Rb₂NbVH₆ (P-3m1, No. 164); r2SCAN+rVV10; density 3.19 g/cm³; energy above competing phases 89 meV/atom; cohesive energy 2.96 eV/atom
Mn7Cl12 (R-3m); r2SCAN+U+rVV10; calculated band gap 2.13 eV